First-principles data

Q: What does r²SCAN molecular dynamics give for a recoiling S atom in MoS₂ (molybdenum disulfide) (2H, bonded to 3 Mo, 150-atom periodic cell, 0 K, lattice optimised with r2SCAN+rVV10, PKA direction about 3° off a bond, pointed at that neighbour, 3° from the closest bond, 47° off the c axis, path 0.1 Å from the Mo atom lying 2.4 Å ahead, E_R = 24.8 eV (single run))?
A: The recoil atom displacement after 39.83 fs is 0.76 Å, the recoil atom displacement after 58.65 fs is 1.73 Å, the recoil atom displacement after 91.55 fs is 2.81 Å, the recoil atom displacement after 132.01 fs is 3.19 Å, the recoil atom displacement after 197.03 fs is 4.61 Å and the recoil atom displacement after 298.85 fs is 4.79 Å.

Q: What does HSE06 give for a Ge–N defect pair (Ge_In–N_O) in bixbyite indium oxide (space group Ia3̄, No. 206) (lowest formation energy configuration for each q) (remark: the supercell may bias an open shell's anisotropy; not checked against measurements)?
A: The lowest principal value of the force dipole tensor at defect charge q = +3, Fermi level at the top of the valence band (positive when it dilates the crystal) is -1.8 eV, the intermediate principal value of the elastic dipole tensor (positive = expansive) for charge state +3, Fermi level at the VBM is 4.1 eV and the maximum principal elastic dipole, charge +3, E_F − E_VBM = 0 (positive for expansion) is 11.8 eV.

Q: What does ωB97M-V/SMD//B3LYP-D4 give for the sixth transition state in the aqueous cleavage of the Si-N bond of Si(OSiH3)2(NH2)-NHSiH3 (a cluster model of silicon oxynitride) by F⁻ with NH4⁺ (3 further explicit waters, etchant at 1 mol/L, its parts already together, associative path; at this point: Si-N breaks)?
A: The Wiberg bond order between the central Si and the leaving N is 0.09, the IAO net charge q(Si) of the central atom is 1.86 e and the IAO charge on the leaving N is -1.00 e.

Task: estimate the LAK on r²SCAN geometries result for an O atom (bonded to 1 In and 3 Zn; 2.79 Å from the defect) at an O vacancy with one H 2.9 Å away (charge -1; as H on metal; the missing O was bonded to 4 Zn; the metals nearest to the vacant site are Zn at 1.5 Å, Zn at 1.6 Å, Zn at 1.8 Å, Zn at 2.3 Å and Zn at 3.2 Å) in amorphous oxide of In and Zn in the atomic ratio 1:2 (remark: such values missed their lab check; a learned potential made the glass; it may ionize in a larger cell; metals trap two of the electrons, and in HSE06 such forms are almost never as stable as charge +1).
Answer: ¹⁷O C_Q 1.62 MHz